[LDA on rescaled PBEsol geometries] Cu (space group Fm-3m), A step (close-packed, with a square microfacet) on the (111) surface, unreconstructed, one layer high, from the vicinal (557) surface with terraces 12.4 Å wide (remark: such dipoles came out smaller than the few measured ones): step-induced dipole moment μ per edge repeat (μ > 0 lowers the work function) = 0.122 D
[RPBE on rescaled PBEsol geometries] ruthenium aluminide (RuAl) (space group Pm-3m, no. 221), surface step running in the [010] direction on the (100) facet with aluminum termination, vicinal (201), terrace width = 6.0 Å, step height = 1 layer, unreconstructed, minimum-energy edge termination (PBEsol, midpoint μ), CN_min = 6 (Al), Al excess vs bulk + terraces = 0.5 atoms/period (remark: such dipoles came out smaller than the few measured ones): step-induced dipole moment μ per edge repeat (μ > 0 lowers the work function) = -0.405 D
[RPBE on rescaled PBEsol geometries] NiAl (space group Pm-3m), step along [001] on the (110) surface, unreconstructed, one layer high, from the vicinal (210) surface with terraces 6.1 Å wide, second lowest-energy edge termination in PBEsol at midway chemical potentials, whose least coordinated atom is Ni with 8 neighbours, with 0.5 fewer Al atoms per period than the crystal and its terraces would have (remark: such dipoles came out smaller than the few measured ones): step-induced dipole moment μ per edge repeat (μ > 0 lowers the work function) = 0.115 D
[RPBE on rescaled PBEsol geometries] nickel disilicide (NiSi2), type-B ledge (close-packed, with a triangular microfacet as its riser) on the (111)-oriented surface, fluorite structure, unreconstructed, terrace ending in a whole Si-Ni-Si layer, one layer high, from the vicinal (331) surface with terraces 7.7 Å wide, second lowest-energy edge termination in PBEsol at midway chemical potentials, whose least coordinated atom is Ni with 4 neighbours, with 1 fewer Si atom per period than the crystal and its terraces would have (remark: such dipoles came out smaller than the few measured ones): step-induced dipole moment μ per edge repeat (μ > 0 lowers the work function) = -0.032 D